First-principles data

BEEF-vdW predicts that the neutral Ti vacancy (V_Ti) in LaTi2Ir2 in I4/mmm, tetragonal (simulation box of 25 atoms) has a density of states N(E) averaged over approximately EF ± 0.4 eV of 0.931 states/eV per atom. PBEsol gives Ge substituting for Si (Ge_Si) in Ir2Ni4GaSi in P-4m2, tetragonal (1 out of 4) a density of states N(E) averaged over approximately EF ± 0.4 eV of 1.035 states/eV per atom, a spin polarization near the Fermi level of -19.57 %, a total spin moment per cell of 5.964 μ_B and a largest atomic spin magnetic moment of 0.470 μ_B. PBEsol gives Sr substituting for La (Sr_La) (16-fold site) in La2Pd5Zn2 in P4/mmm, tetragonal (1 out of 8) a density of states N(E) averaged over approximately EF ± 0.4 eV of 0.398 states/eV per atom. HSE12 predicts that a neutral Zn vacancy in BaAuZn2Ge in I4mm (25-atom cell) has a density of states N(E) averaged over approximately EF ± 0.4 eV of 0.282 states/eV per atom. HSE06 gives the neutral C vacancy (V_C) (next to 4 Ta and 1 Ti) in Ta3TiC3Si in Cm, monoclinic (simulation box of 24 atoms) a density of states N(E) averaged over approximately EF ± 0.4 eV of 0.288 states/eV per atom. HSE06 gives TiNbRu6 in P4/mmm, tetragonal a density of states N(E) averaged over approximately EF ± 0.4 eV of 0.918 states/eV per atom. r2SCAN+D3(BJ)+SOC predicts that A15 Ti3Ir has a density of states N(E) averaged over approximately EF ± 0.4 eV of 1.190 states/eV per atom. MS-PBEl predicts that kotulskite (PdTe) in P6_3/mmc, hexagonal has a density of states N(E) averaged over approximately EF ± 0.4 eV of 0.505 states/eV per atom. r2SCAN+SOC gives Hf substituting for Nb in Ta4NbW5 in P4/mmm (1 in 4) a density of states N(E) averaged over approximately EF ± 0.4 eV of 0.788 states/eV per atom. PBEsol gives Sc2Ti2Ni8Al3Ga in Cm, monoclinic a density of states N(E) averaged over approximately EF ± 0.4 eV of 0.721 states/eV per atom and an enthalpy of mixing ΔH_mix from the P-6m2 end members ScTiNi4Al2 and ScTiNi4Ga2 of -0.351 meV/atom. HSE12s gives a neutral Sc-on-Sn antisite in Sc3SnCN in P-3m1 (36-atom cell) (remark: doubtful: the average over energy may be far from the value at the Fermi level itself, and can even change the other way) a density of states N(E) averaged over approximately EF ± 0.4 eV of 0.307 states/eV per atom. AM05 gives a neutral C interstitial (C_i) in Cu6BiO8 in Fm-3m, cubic (simulation box of 30 atoms) a density of states N(E) averaged over approximately EF ± 0.4 eV of 0.484 states/eV per atom. PBEsol gives a neutral Ga-on-Ni antisite in TiNi2Ga in P4/mmm (32-atom cell) a density of states N(E) averaged over approximately EF ± 0.4 eV of 0.722 states/eV per atom. PBEsol predicts that the neutral Ta vacancy (V_Ta) in L10 TaIr (simulation box of 32 atoms) has a density of states N(E) averaged over approximately EF ± 0.4 eV of 0.731 states/eV per atom. optB88-vdW gives a neutral Sn-on-Ti antisite (site 2 of 2) in Ti2NbSn in Ama2 (32-atom cell) a density of states N(E) averaged over approximately EF ± 0.4 eV of 1.204 states/eV per atom. PBEsol gives a neutral Zn vacancy in BaNi3Zn2 in P6/mmm (36-atom cell) a density of states N(E) averaged over approximately EF ± 0.4 eV of 0.551 states/eV per atom. r2SCAN+D3(BJ) gives NbSn2TeS3Se2 in Cm a density of states N(E) averaged over approximately EF ± 0.4 eV of 0.252 states/eV per atom and an enthalpy of mixing ΔH_mix from the C2/m end members NbSn2S4Se2 and NbSn2Te4Se2 of 0.125 meV/atom. rev-vdW-DF2 predicts that Sb substituting for Si (site 5 of 5) in Ru8GeSi7 in P4/mmm (14.3% Sb) has a density of states N(E) averaged over approximately EF ± 0.4 eV of 0.294 states/eV per atom. r2SCAN gives Al substituting for Si (Al_Si) in LaW2Si2C in P4/mmm, tetragonal (1 out of 8) a density of states N(E) averaged over approximately EF ± 0.4 eV of 0.413 states/eV per atom. PBEsol predicts that BaPdAgZn in R3m has a density of states N(E) averaged over approximately EF ± 0.4 eV of 0.404 states/eV per atom. r2SCAN gives Ga substituting for Zn (Ga_Zn) in La3ZnO6 in Cmc2_1, orthorhombic (1 out of 4) a density of states N(E) averaged over approximately EF ± 0.4 eV of 0.782 states/eV per atom. rVV10 gives the neutral Pt vacancy (V_Pt) (12-fold site) in Ca3Pt6PdB2 in C2/m, monoclinic (simulation box of 36 atoms) a density of states N(E) averaged over approximately EF ± 0.4 eV of 0.284 states/eV per atom. WC predicts that Bi5Se8 in F-43m, cubic has a density of states N(E) averaged over approximately EF ± 0.4 eV of 0.437 states/eV per atom. PBEsol gives Cu substituting for Ni in NbNi2Si2 in I4/mmm (1 in 10) a density of states N(E) averaged over approximately EF ± 0.4 eV of 0.502 states/eV per atom. PBEsol predicts that a neutral Pt-on-Te antisite in Pt2BiTe3 in P-3m1 (36-atom cell) has a density of states N(E) averaged over approximately EF ± 0.4 eV of 0.412 states/eV per atom. r2SCAN gives I substituting for Se (I_Se) in La4PtSeS2 in P2/m, monoclinic (1 out of 4) a density of states N(E) averaged over approximately EF ± 0.4 eV of 0.644 states/eV per atom. rSCAN gives ZrPd3Hg4 in I4/mmm, tetragonal a density of states N(E) averaged over approximately EF ± 0.4 eV of 0.778 states/eV per atom. OFR2 gives Ru substituting for Si (Ru_Si) in ZrNi2Si2 in I4/mmm, tetragonal (1 out of 10) a density of states N(E) averaged over approximately EF ± 0.4 eV of 0.612 states/eV per atom. HSE06 gives Sb substituting for Co (Sb_Co) in Co2B in I4/mcm, tetragonal (1 out of 16) a density of states N(E) averaged over approximately EF ± 0.4 eV of 0.218 states/eV per atom, a spin polarization near the Fermi level of 13.15 %, a total spin moment per cell of 20.71 μ_B and a largest atomic spin magnetic moment of 1.875 μ_B. r2SCAN+SOC gives vanadium substituting for Ta (site 2 of 3) in Ta5Nb2C7 in R-3m, rhombohedral (6.67% V doping) a density of states N(E) averaged over approximately EF ± 0.4 eV of 0.335 states/eV per atom. r2SCAN+rVV10 gives V2NbWTe8 in Pmm2, orthorhombic a density of states N(E) averaged over approximately EF ± 0.4 eV of 0.400 states/eV per atom, a spin polarization near the Fermi level of 17.21 % and a largest atomic spin magnetic moment of 1.287 μ_B. r2SCAN predicts that a neutral Cs vacancy in Cs2TcBr4I2 in I4/mmm (36-atom cell) (remark: doubtful: a missing or small moment may come from starting with too little spin, or none) has a density of states N(E) averaged over approximately EF ± 0.4 eV of 0.843 states/eV per atom.